Calculated properties

r²SCAN gives C8H5ClN4 in P-1 (+0.5% biaxial strain in the (001) plane) a directionally averaged hole effective mass (harmonic mean) of 2.120 mₑ.

BEEF-vdW predicts that Hg3Pb2S2Te3 in Cm has a directionally averaged hole effective mass (harmonic mean) of 0.574 mₑ.